Calculated properties

r2SCAN+rVV10 gives CoInTiTe3 (P21/m) a separation of the two highest valence bands in the VBM spin channel of 0.06 eV.
r2SCAN predicts that YbAgF4 (I4/mcm) has a separation of the two highest valence bands in the VBM spin channel of 0.00 eV.